Computed values

Q: What does a search for surface states (r2SCAN) give for BST50 (BaSrTi2O6) (P4/mmm) (remark: may differ on a face or cut of like energy; the crystal distorts in a learned potential)?
A: The calculated in-gap extent of unoccupied surface states below the bulk CBM is 0.15 eV, the calculated extension of filled surface states into the gap from the valence band edge is 1.18 eV and the calculated energy range of the band gap covered by surface states is 1.33 eV.

Q: What does derived from r2SCAN, and from the RPA on the lowest face (on RPBE's orbitals, with r2SCAN's relaxation) give for delafossite copper scandium oxide (R-3m)?
A: The Griffith fracture toughness (RPA) is 0.501 MPa √m.